Computed values

At the harmonic transition-state theory on RPBE//rev-vdW-DF2 level, the reaction CH2CCH2* → CH2C* + CH2* on Cu(111) (remark: the reactant is unbound in this method, so this means little) shows a base-10 logarithm of the forward reaction rate constant in s⁻¹ at 200 °C of -0.2, a base-10 logarithm of the forward reaction rate constant in s⁻¹ at 300 °C of 2.1 and a base-10 logarithm of the forward reaction rate constant in s⁻¹ at 400 °C of 3.8. At the harmonic transition-state theory on RPBE//rev-vdW-DF2 level, the reaction Ru(C2H4)Cp(CO)2* → RuCp(CO)2* + C2H4* on Ru(10-11) (remark: a ligand is bound by another atom than usual; DFT didn't follow the whole path) shows a base-10 logarithm of the forward reaction rate constant in s⁻¹ at 200 °C of 4.8, a base-10 logarithm of the forward reaction rate constant in s⁻¹ at 300 °C of 6.2 and a base-10 logarithm of the forward reaction rate constant in s⁻¹ at 400 °C of 7.2. According to harmonic transition-state theory on optB88-vdW//rev-vdW-DF2, the H-transfer step from adsorbed CH3C(CH2)OH to the Ni(111) surface, CH3C(CH2)OH* → CH3C(CH)OH* + H* (remark: the same calculation in rev-vdW-DF2 missed its lab check on barriers) has a base-10 logarithm of the forward reaction rate constant in s⁻¹ at 200 °C of 7.8, a base-10 logarithm of the forward reaction rate constant in s⁻¹ at 300 °C of 8.7, a base-10 logarithm of the forward reaction rate constant in s⁻¹ at 400 °C of 9.3, a log10 of the site-normalized backward rate constant in s⁻¹ at unit coverages, 300 °C of 6.6 and a log10 of the reactive sticking coefficient at 300 °C of -0.1. At the harmonic transition-state theory on RPBE//rev-vdW-DF2 level, dissociation of adsorbed SiFN(CH3)2 into adsorbed SiN(CH3)2 and an adsorbed F atom on Si-terminated PtSi(011) (axes b < a < c) shows a base-10 logarithm of the forward reaction rate constant in s⁻¹ at 200 °C of 4.3, a base-10 logarithm of the forward reaction rate constant in s⁻¹ at 300 °C of 5.9, a base-10 logarithm of the forward reaction rate constant in s⁻¹ at 400 °C of 7.0 and a log10 of the site-normalized backward rate constant in s⁻¹ at unit coverages, 300 °C of 2.4. According to harmonic transition-state theory on RPBE//rev-vdW-DF2, HF* → F* + H* on Al-terminated θ-CuAl2(001) (remark: the saddle is mainly another motion than the bond's breaking) has a base-10 logarithm of the forward reaction rate constant in s⁻¹ at 200 °C of 12.6, a base-10 logarithm of the forward reaction rate constant in s⁻¹ at 300 °C of 12.7, a base-10 logarithm of the forward reaction rate constant in s⁻¹ at 400 °C of 12.7, a log10 of the site-normalized backward rate constant in s⁻¹ at unit coverages, 300 °C of -1.1 and a log10 of the reactive sticking coefficient at 300 °C of -1.6. At the harmonic transition-state theory on r2SCAN+rVV10//rev-vdW-DF2 level, the reaction Al(acac)(CH3)* → Al(acac)* + CH3* on Rh(111) (acac: acetylacetonate) (remark: the same calculation in rev-vdW-DF2 missed its lab check on barriers; the slab's lower magnetic state isn't used) shows a base-10 logarithm of the forward reaction rate constant in s⁻¹ at 200 °C of 5.0, a base-10 logarithm of the forward reaction rate constant in s⁻¹ at 300 °C of 6.3, a base-10 logarithm of the forward reaction rate constant in s⁻¹ at 400 °C of 7.2 and a log10 of the site-normalized backward rate constant in s⁻¹ at unit coverages, 300 °C of 9.0. According to harmonic transition-state theory on rev-vdW-DF2, the reaction Al(CH3CH(CH2)CH3)2(iPr-amd)* → Al(CH3CH(CH2)CH3)2* + iPr-amd* on Al/Co-terminated CoAl(110) (iPr-amd: N,N'-diisopropylacetamidinate) (remark: this method missed its lab check on barriers) has a base-10 logarithm of the forward reaction rate constant in s⁻¹ at 200 °C of 7.2, a base-10 logarithm of the forward reaction rate constant in s⁻¹ at 300 °C of 8.3, a base-10 logarithm of the forward reaction rate constant in s⁻¹ at 400 °C of 9.1, a log10 of the site-normalized backward rate constant in s⁻¹ at unit coverages, 300 °C of 0.9 and a log10 of the reactive sticking coefficient at 300 °C of -0.7. At the harmonic transition-state theory on rev-vdW-DF2 level, the reaction MoHCp(CO)3* + H* → MoH(CO)3* + CpH* on Mo(110) (remark: this method missed its lab check on barriers; only an estimate, as no saddle converged; further bonds break past the saddle) shows a log10(k_f/s⁻¹) at 200 °C, per site at unit coverages of -21.7, a log10(k_f/s⁻¹) at 300 °C, per site at unit coverages of -15.4, a log10(k_f/s⁻¹) at 400 °C, per site at unit coverages of -11.1 and a log10 of the site-normalized backward rate constant in s⁻¹ at unit coverages, 300 °C of -11.8. According to harmonic transition-state theory on optB88-vdW//rev-vdW-DF2, dissociation of adsorbed CH3C(CH2)CH3 into CH3C(CH2)CH2* and H* on Si-terminated t-WSi2(112) (tetragonal) (remark: the same calculation in rev-vdW-DF2 missed its lab check on barriers) has a base-10 logarithm of the forward reaction rate constant in s⁻¹ at 200 °C of 8.2, a base-10 logarithm of the forward reaction rate constant in s⁻¹ at 300 °C of 9.2, a base-10 logarithm of the forward reaction rate constant in s⁻¹ at 400 °C of 9.9, a log10 of the site-normalized backward rate constant in s⁻¹ at unit coverages, 300 °C of 5.5 and a log10 of the reactive sticking coefficient at 300 °C of 0.0. At the harmonic transition-state theory on r2SCAN+rVV10//rev-vdW-DF2 level, the reaction BN* → B* + N* on Ni/Si-terminated NiSi(111) (remark: the same calculation in rev-vdW-DF2 missed its lab check on barriers; the barrier may be far too high, as the path may not begin at the reactant's lowest pose) shows a base-10 logarithm of the forward reaction rate constant in s⁻¹ at 200 °C of -3.8, a base-10 logarithm of the forward reaction rate constant in s⁻¹ at 300 °C of -0.8 and a base-10 logarithm of the forward reaction rate constant in s⁻¹ at 400 °C of 1.3. According to harmonic transition-state theory on RPBE//rev-vdW-DF2, dissociation of adsorbed C2H6 into adsorbed C2H5 and an adsorbed H atom on Si-terminated MnP-type RhSi(011) (axes b < a < c) (remark: the reactant is unbound in this method, so this means little) has a base-10 logarithm of the forward reaction rate constant in s⁻¹ at 200 °C of -1.7, a base-10 logarithm of the forward reaction rate constant in s⁻¹ at 300 °C of 0.6 and a base-10 logarithm of the forward reaction rate constant in s⁻¹ at 400 °C of 2.2. At the harmonic transition-state theory on r2SCAN+rVV10//rev-vdW-DF2 level, Al(N(CH3)2)3* + RuCl4* → Al(N(CH3)2)3Cl* + RuCl3* on the Al-terminated RuAl(100) surface (remark: the same calculation in rev-vdW-DF2 missed its lab check on barriers; the barrier may be too low, as DFT didn't follow the whole path; a lower minimum lies just before the saddle; only an estimate, as no saddle converged) shows a log10(k_f/s⁻¹) at 200 °C, per site at unit coverages of 7.6, a log10(k_f/s⁻¹) at 300 °C, per site at unit coverages of 8.6 and a log10(k_f/s⁻¹) at 400 °C, per site at unit coverages of 9.3. According to harmonic transition-state theory on rev-vdW-DF2, Ir–F bond scission in IrF* to give Ir* and F* on Si-modified Ir(111) (16.5 Si adatoms per nm²) (1.03 nm² cell) (remark: this method missed its lab check on clean surfaces' barriers; the surface itself rearranges; the layer rearranges into a lower form than its reference; the layer has a lower arrangement that the search missed; the barrier may be far too high, as the path may not begin at the reactant's lowest pose; counts from the reactant's rearranged layer; the top may be too high, as its layer is in a higher form than the reactant's; the layer is metastable) has a base-10 logarithm of the forward reaction rate constant in s⁻¹ at 200 °C of 7.9, a base-10 logarithm of the forward reaction rate constant in s⁻¹ at 300 °C of 8.7 and a base-10 logarithm of the forward reaction rate constant in s⁻¹ at 400 °C of 9.3. According to harmonic transition-state theory on RPBE//rev-vdW-DF2, the Cl-elimination step SiCl2N(C(CH3)(NCH3))(CH3)(ad) → SiClN(C(CH3)(NCH3))(CH3)(ad) + Cl(ad) on the Co/Si termination of CoSi(100) has a base-10 logarithm of the forward reaction rate constant in s⁻¹ at 200 °C of 5.0, a base-10 logarithm of the forward reaction rate constant in s⁻¹ at 300 °C of 6.5, a base-10 logarithm of the forward reaction rate constant in s⁻¹ at 400 °C of 7.5 and a log10 of the site-normalized backward rate constant in s⁻¹ at unit coverages, 300 °C of 9.8. At the harmonic transition-state theory on r2SCAN+rVV10//rev-vdW-DF2 level, SiClF3(a) → SiClF2(a) + F(a) on the Si-terminated (111) face of TiSi2, Strukturbericht C54 (remark: the same calculation in rev-vdW-DF2 missed its lab check on barriers; DFT didn't follow the whole path) shows a base-10 logarithm of the forward reaction rate constant in s⁻¹ at 200 °C of 2.9, a base-10 logarithm of the forward reaction rate constant in s⁻¹ at 300 °C of 4.4, a base-10 logarithm of the forward reaction rate constant in s⁻¹ at 400 °C of 5.5, a log10 of the site-normalized backward rate constant in s⁻¹ at unit coverages, 300 °C of 3.8 and a log10 of the reactive sticking coefficient at 300 °C of -9.1. At the harmonic transition-state theory on rev-vdW-DF2 level, the dissociation of adsorbed CH3CHNCH3 into adsorbed CH3CNCH3 and H on the Al/Rh-terminated RhAl(110) surface (remark: this method missed its lab check on barriers) shows a base-10 logarithm of the forward reaction rate constant in s⁻¹ at 200 °C of 12.4, a base-10 logarithm of the forward reaction rate constant in s⁻¹ at 300 °C of 12.6, a base-10 logarithm of the forward reaction rate constant in s⁻¹ at 400 °C of 12.7, a log10 of the site-normalized backward rate constant in s⁻¹ at unit coverages, 300 °C of 6.4 and a log10 of the reactive sticking coefficient at 300 °C of 0.0. According to harmonic transition-state theory on optB88-vdW//rev-vdW-DF2, MoO2I(ads) → MoO2(ads) + I(ads) on hexagonal MoSi2(10-11) (Si termination) (remark: the same calculation in rev-vdW-DF2 missed its lab check on barriers; the barrier may be too low, as DFT didn't follow the whole path) has a base-10 logarithm of the forward reaction rate constant in s⁻¹ at 200 °C of 4.0, a base-10 logarithm of the forward reaction rate constant in s⁻¹ at 300 °C of 5.4 and a base-10 logarithm of the forward reaction rate constant in s⁻¹ at 400 °C of 6.5. At the harmonic transition-state theory on rev-vdW-DF2 level, the reaction Ti(N(CH3)2)2(C2H5)Cl* → Ti(N(CH3)2)2Cl* + C2H5* on Al-terminated Al3Ti(110) (remark: this method missed its lab check on barriers) shows a base-10 logarithm of the forward reaction rate constant in s⁻¹ at 200 °C of 6.7, a base-10 logarithm of the forward reaction rate constant in s⁻¹ at 300 °C of 7.9, a base-10 logarithm of the forward reaction rate constant in s⁻¹ at 400 °C of 8.8 and a log10 of the site-normalized backward rate constant in s⁻¹ at unit coverages, 300 °C of 3.3. According to harmonic transition-state theory on RPBE//rev-vdW-DF2, Ti(C2H4)F3* decomposition to TiF3* + C2H4* on an Al-terminated γ-TiAl(110) slab has a base-10 logarithm of the forward reaction rate constant in s⁻¹ at 200 °C of 4.4, a base-10 logarithm of the forward reaction rate constant in s⁻¹ at 300 °C of 6.0 and a base-10 logarithm of the forward reaction rate constant in s⁻¹ at 400 °C of 7.1. According to harmonic transition-state theory on RPBE//rev-vdW-DF2, the reaction CH2CC* + O* → CHCC* + OH* on W(110) has a log10(k_f/s⁻¹) at 200 °C, per site at unit coverages of -5.5, a log10(k_f/s⁻¹) at 300 °C, per site at unit coverages of -2.3, a log10(k_f/s⁻¹) at 400 °C, per site at unit coverages of 0.0 and a log10 of the site-normalized backward rate constant in s⁻¹ at unit coverages, 300 °C of 7.5. According to harmonic transition-state theory on optB88-vdW//rev-vdW-DF2, the reaction Al(CH2CHCH2)(C2H5)2* → Al(C2H5)2* + CH2CHCH2* on Al/Ir-terminated IrAl(110) (remark: the same calculation in rev-vdW-DF2 missed its lab check on barriers) has a base-10 logarithm of the forward reaction rate constant in s⁻¹ at 200 °C of 8.8, a base-10 logarithm of the forward reaction rate constant in s⁻¹ at 300 °C of 9.6, a base-10 logarithm of the forward reaction rate constant in s⁻¹ at 400 °C of 10.1, a log10 of the site-normalized backward rate constant in s⁻¹ at unit coverages, 300 °C of 5.5 and a log10 of the reactive sticking coefficient at 300 °C of 0.0. At the harmonic transition-state theory on r2SCAN+rVV10//rev-vdW-DF2 level, the reaction Al(C2H5)2(Cp)* → Al(C2H5)(Cp)* + C2H5* on Al/Sc-terminated Al3Sc(111) (remark: the same calculation in rev-vdW-DF2 missed its lab check on barriers) shows a base-10 logarithm of the forward reaction rate constant in s⁻¹ at 200 °C of 7.5, a base-10 logarithm of the forward reaction rate constant in s⁻¹ at 300 °C of 8.5, a base-10 logarithm of the forward reaction rate constant in s⁻¹ at 400 °C of 9.2, a log10 of the site-normalized backward rate constant in s⁻¹ at unit coverages, 300 °C of 7.1 and a log10 of the reactive sticking coefficient at 300 °C of 0.0. At the harmonic transition-state theory on r2SCAN+rVV10//rev-vdW-DF2 level, SiHCH3* → CH3* + SiH* on Si-terminated CoSi2(111) (remark: the same calculation in rev-vdW-DF2 missed its lab check on barriers) shows a base-10 logarithm of the forward reaction rate constant in s⁻¹ at 200 °C of -2.0, a base-10 logarithm of the forward reaction rate constant in s⁻¹ at 300 °C of 0.5, a base-10 logarithm of the forward reaction rate constant in s⁻¹ at 400 °C of 2.3 and a log10 of the site-normalized backward rate constant in s⁻¹ at unit coverages, 300 °C of -0.2. At the harmonic transition-state theory on RPBE//rev-vdW-DF2 level, *SiH2F → *SiH2 + *F on NbSi2(10-12) (Si-terminated) (remark: the surface itself rearranges) shows a base-10 logarithm of the forward reaction rate constant in s⁻¹ at 200 °C of 8.2, a base-10 logarithm of the forward reaction rate constant in s⁻¹ at 300 °C of 8.9, a base-10 logarithm of the forward reaction rate constant in s⁻¹ at 400 °C of 9.4 and a log10 of the site-normalized backward rate constant in s⁻¹ at unit coverages, 300 °C of 8.2. According to harmonic transition-state theory on rev-vdW-DF2, MoO(NH3)Cl4* → MoO(NH3)Cl3* + Cl* on the Mo/N-terminated β-Mo2N(001) surface (remark: this method missed its lab check on barriers) has a base-10 logarithm of the forward reaction rate constant in s⁻¹ at 200 °C of 6.5, a base-10 logarithm of the forward reaction rate constant in s⁻¹ at 300 °C of 7.4, a base-10 logarithm of the forward reaction rate constant in s⁻¹ at 400 °C of 8.1 and a log10 of the site-normalized backward rate constant in s⁻¹ at unit coverages, 300 °C of -13.3. According to harmonic transition-state theory on r2SCAN+rVV10//rev-vdW-DF2, the reaction Al(CH3)Br2* → Al(CH3)Br* + Br* on Al-terminated Al3Ta(110) (remark: the same calculation in rev-vdW-DF2 missed its lab check on barriers) has a base-10 logarithm of the forward reaction rate constant in s⁻¹ at 200 °C of 7.4, a base-10 logarithm of the forward reaction rate constant in s⁻¹ at 300 °C of 8.3, a base-10 logarithm of the forward reaction rate constant in s⁻¹ at 400 °C of 8.9, a log10 of the site-normalized backward rate constant in s⁻¹ at unit coverages, 300 °C of 11.5 and a log10 of the reactive sticking coefficient at 300 °C of 0.0. According to harmonic transition-state theory on rev-vdW-DF2, *CH3CH → *CH3C + *H on Mo3Si(110) (Si-terminated) (remark: this method missed its lab check on barriers) has a base-10 logarithm of the forward reaction rate constant in s⁻¹ at 200 °C of 9.7, a base-10 logarithm of the forward reaction rate constant in s⁻¹ at 300 °C of 10.3, a base-10 logarithm of the forward reaction rate constant in s⁻¹ at 400 °C of 10.7 and a log10 of the site-normalized backward rate constant in s⁻¹ at unit coverages, 300 °C of 11.4. At the harmonic transition-state theory on rev-vdW-DF2 level, the elementary step CHCO* + * → CH* + CO* on Co(0001) (remark: this method missed its lab check on barriers) shows a base-10 logarithm of the forward reaction rate constant in s⁻¹ at 200 °C of 8.9, a base-10 logarithm of the forward reaction rate constant in s⁻¹ at 300 °C of 9.7, a base-10 logarithm of the forward reaction rate constant in s⁻¹ at 400 °C of 10.2 and a log10 of the site-normalized backward rate constant in s⁻¹ at unit coverages, 300 °C of 4.5. According to harmonic transition-state theory on rev-vdW-DF2, Ni(CO)3* → Ni(CO)2* + CO* on Al/Ni-terminated NiAl(110) (remark: this method missed its lab check on barriers) has a base-10 logarithm of the forward reaction rate constant in s⁻¹ at 200 °C of 9.8, a base-10 logarithm of the forward reaction rate constant in s⁻¹ at 300 °C of 10.3, a base-10 logarithm of the forward reaction rate constant in s⁻¹ at 400 °C of 10.7 and a log10 of the site-normalized backward rate constant in s⁻¹ at unit coverages, 300 °C of 9.5.